Simulation summary

We ran DFT (LDA) on the (100) facet of AgNiIn (space group #107) (film thickness 9.4 Å) and found that its mean density of states in a window of roughly ±0.2 eV centred on E_F is 0.548 states/eV per atom.
We ran DFT-PBE on Ru and found that its mean density of states in a window of roughly ±0.2 eV centred on E_F is 0.843 states/eV per atom and its mean Fermi velocity ⟨v_F⟩ is 6.281 10⁵ m/s.
When the (001) facet of bcc In (film thickness 5.6 Å) is calculated with LDA+SOC, the mean density of states in a window of roughly ±0.2 eV centred on E_F is 0.610 states/eV per atom.
We ran WC on BaMgSi (space group #129) and found that its mean density of states in a window of roughly ±0.2 eV centred on E_F is 0.129 states/eV per atom.
We ran DFT-PBEsol on SnSi2CGe2 (space group #44) (remark: doubtful) and found that its mean density of states in a window of roughly ±0.2 eV centred on E_F is 0.024 states/eV per atom.
When the (010) surface of lautite (CuAsS) (space group Pnma) (3.8 Å film) is calculated with DFT-r2SCAN, the mean density of states in a window of roughly ±0.2 eV centred on E_F is 0.167 states/eV per atom.
When the (110) facet of Ac (space group #225) (film thickness 11.7 Å) is calculated with DFT-PBEsol (remark: doubtful), the mean density of states in a window of roughly ±0.2 eV centred on E_F is 1.578 states/eV per atom.
We ran RPBE on the (001) facet of TaSi2 (space group #139) (film thickness 8.2 Å) and found that its mean density of states in a window of roughly ±0.2 eV centred on E_F is 0.388 states/eV per atom.
When bcc Fe (space group #229) is calculated with DFT-PBE, the mean density of states in a window of roughly ±0.2 eV centred on E_F is 0.929 states/eV per atom, the mean Fermi velocity ⟨v_F⟩ is 4.208 10⁵ m/s, the DOS spin polarization near E_F is 45.61 % and the largest atomic spin magnetic moment is 2.143 μ_B. In experiments on Fe (Im-3m), the ordered moment is 2.18 μB (for Fe, net of 3d and 4s parts, neutron diffraction).
When Si4C3Ge (space group #8) is calculated with DFT-PBE, the mean density of states in a window of roughly ±0.2 eV centred on E_F is 0.136 states/eV per atom.
We ran DFT (LDA) on the (100) surface of CaPd2As2 (space group I4/mmm) (8.6 Å film) and found that its mean density of states in a window of roughly ±0.2 eV centred on E_F is 0.369 states/eV per atom.
When the (001) surface of IrGe (space group Pnma) (12.5 Å film) is calculated with WC (remark: doubtful: the average over energy may be far from the value at the Fermi level itself, and can even change the other way), the mean density of states in a window of roughly ±0.2 eV centred on E_F is 0.408 states/eV per atom.
We ran DFT-PBEsol on CsCl-type YIr (remark: doubtful) and found that its mean density of states in a window of roughly ±0.2 eV centred on E_F is 0.247 states/eV per atom and its mean Fermi velocity ⟨v_F⟩ is 2.349 10⁵ m/s.
When the (001) surface of Pd2SiGe (space group P21) (10.7 Å film) is calculated with DFT-PBE, the mean density of states in a window of roughly ±0.2 eV centred on E_F is 0.291 states/eV per atom.
We ran DFT-PBEsol on the (110) facet of Ti (space group #225) (film thickness 10.0 Å) and found that its mean density of states in a window of roughly ±0.2 eV centred on E_F is 1.646 states/eV per atom.
When MoPAs (space group Cmc21) is calculated with DFT (LDA), the mean density of states in a window of roughly ±0.2 eV centred on E_F is 0.181 states/eV per atom.
We ran DFT-PBE on the (110) facet of MnZn (space group #221) (film thickness 10.4 Å) and found that its mean density of states in a window of roughly ±0.2 eV centred on E_F is 0.765 states/eV per atom, its DOS spin polarization near E_F is -55.78 % and its largest atomic spin magnetic moment is 3.350 μ_B.
We ran DFT-PBEsol on a sheet of HfTaTe4 (space group P2/m) (2 layers) and found that its mean density of states in a window of roughly ±0.2 eV centred on E_F is 0.509 states/eV per atom.
We ran DFT-PBEsol on the (100) facet of costibite CoSbS (film thickness 7.2 Å) and found that its mean density of states in a window of roughly ±0.2 eV centred on E_F is 0.764 states/eV per atom.
When TaVN2 (space group #44) is calculated with DFT-r2SCAN (remark: doubtful), the mean density of states in a window of roughly ±0.2 eV centred on E_F is 0.067 states/eV per atom.
When the (0001) facet of MoGaSi (space group #153) (film thickness 8.8 Å) is calculated with DFT-PBE, the mean density of states in a window of roughly ±0.2 eV centred on E_F is 0.672 states/eV per atom.
When Si3C (space group #160) is calculated with RPBE, the mean density of states in a window of roughly ±0.2 eV centred on E_F is 0.183 states/eV per atom and the mean Fermi velocity ⟨v_F⟩ is 6.416 10⁵ m/s.
When AgAuPdSn (space group #31) is calculated with AM05, the mean density of states in a window of roughly ±0.2 eV centred on E_F is 0.397 states/eV per atom.
When the (110) surface of NiSi2 (space group Fm-3m) (9.5 Å film) is calculated with DFT-PBEsol, the mean density of states in a window of roughly ±0.2 eV centred on E_F is 0.321 states/eV per atom.